DFT results

| compound | symmetry | method | remark | surface energy γ [J/m2] |
|---|---|---|---|---|
| (120)-oriented orthorhombic SrO3 surface | Aea2, no. 41 | r2SCAN+rVV10 | may be polar | 1.0 |